Calculated properties

HSE06 run on Mg3Al2P4 [C2/c, monoclinic] finished: calculated energy band gap = 1.93 eV
N12 run on BaIrGeO6 [P312, trigonal], (0001) plane strained biaxially by -1% finished: calculated energy band gap = 0.00 eV